{"formula": "bcc Fe", "sg": "Im-3m", "xc": "DFT (PBE)", "net spin moment [μB per atom]": 2.10, "expt.": "saturation moment per atom = 2.22 μB (bulk)"}